Computed values

We ran SOGGA on a Sb2Se3(0 1 0) slab (P21/m) (slab thickness = 4.0 Å) (remark: doubtful: it includes the strain energy of another functional's geometry) and found that its surface energy is 0.2 J/m2.